First-principles data

hybrid DFT (HSE06) predicts that Al5 Ta1 Ti4 (P4/mmm) (remark: doubtful: it includes the strain energy of another functional's geometry) has an energy of formation of -0.4 eV per atom.
r2SCAN+D3(BJ)-ATM gives Al1 As1 Ga3 P3 (Pmm2) an energy of formation of -0.5 eV per atom.
hybrid DFT (HSE06) predicts that Nb1 Sn1 Ti2 (P4/mmm) (remark: doubtful: it includes the strain energy of another functional's geometry) has an energy of formation of -0.3 eV per atom.
hybrid DFT (HSE06) gives Al1 Cu1 Pd2 (P4/mmm) (remark: doubtful: it includes the strain energy of another functional's geometry) an energy of formation of -0.8 eV per atom.
hybrid DFT (HSE06) predicts that Au2 Hf1 Rb2 S4 (C222) has an energy of formation of -1.1 eV per atom.
DFT (PBEsol) predicts that Ba1 C2 Co2 (I4/mmm) has an energy of formation of -0.1 eV per atom.
Experiment gives CaH2 (Pnma) a formation enthalpy of -186.2 kJ/mol, or -0.6433 eV/atom (298 K). RPA@r2SCAN gives Ni2In-type CaH2 (P63/mmc) (started as P63/mmc) an energy of formation of -0.6 eV per atom.
DFT (r2SCAN) gives Cl4 Cs2 I2 Te1 (I4/mmm) an energy of formation of -1.4 eV per atom.
PET-OMat-S (machine-learned potential) predicts that Li2HgSiTe4 (I-42m) has an energy of formation of -0.5 eV per atom.
rev-vdW-DF2 gives Br6 Tl1 V1 (C2/m) an energy of formation of -1.0 eV per atom.
optB88-vdW predicts that C1 N1 V1 Zr1 (I4<sub>1</sub>md) (remark: doubtful: it includes the strain energy of another functional's geometry) has an energy of formation of -1.1 eV per atom.
DFT (PBEsol) gives Al1 Cu2 Ga1 Se4 (I-4) an energy of formation of -0.5 eV per atom.